Computed values

According to DFT-r2SCAN, a neutral N vacancy in Zr2SiN [P63/mmc] has a change in total cell magnetization due to one vacancy of 0.00 μB. According to r²SCAN+rVV10, V_Se (q = 0) in Pd3Ta2Se8 [Pbam] has a change in total cell magnetization due to one vacancy of 0.00 μB. At the r²SCAN+rVV10 level, V_Te (q = 0) in SnCsSbTe3 [P3m1] shows a change in total cell magnetization due to one vacancy of 0.00 μB. According to DFT-r2SCAN, V_O (q = 0) in perovskite yttrium scandate has a change in total cell magnetization due to one vacancy of 0.00 μB. At the r²SCAN+rVV10 level, a neutral Mo vacancy in LiMoS2 [P-1] shows a change in total cell magnetization due to one vacancy of 0.00 μB. According to r²SCAN+rVV10, V_Se (q = 0) in CuYBaSe3 [Cmcm] has a change in total cell magnetization due to one vacancy of 0.00 μB. According to DFT-r2SCAN, V_O (q = 0) in barium nickel tungstate [Fm-3m] has a change in total cell magnetization due to one vacancy of 0.00 μB. At the r²SCAN+U level, a neutral V vacancy in BaV4O10 [P-1] shows a change in total cell magnetization due to one vacancy of -5 μB. At the DFT-r2SCAN level, a neutral O vacancy in orthorhombic Ba2SiO4 [Pnma] shows a change in total cell magnetization due to one vacancy of 0.00 μB. At the DFT-r2SCAN level, V_N (q = 0) in InLu4N3 [P6_3/mmc] shows a change in total cell magnetization due to one vacancy of 0.00 μB. According to r²SCAN+rVV10, V_Hg (q = 0) in SnHgCu2Te4 [I-4] has a change in total cell magnetization due to one vacancy of 0.00 μB. At the DFT-r2SCAN level, V_Sb (q = 0) in Pd2LaSb2 [P4/nmm] shows a change in total cell magnetization due to one vacancy of 0.00 μB. According to r²SCAN+rVV10, a neutral Ag vacancy in Ag2InGaS4 [I-4] has a change in total cell magnetization due to one vacancy of 0.00 μB. At the DFT-r2SCAN level, V_La (q = 0) in Rh2LaGe2 [I4/mmm] shows a change in total cell magnetization due to one vacancy of 0.00 μB. At the DFT-HSE06 level, V_O (q = 0) in Ga2PbO4 [Ama2] shows a change in total cell magnetization due to one vacancy of 0.00 μB. According to HSE06+D3, V_S (q = 0) in Bi2Sr2S5 [Pnma] has a change in total cell magnetization due to one vacancy of 0.00 μB.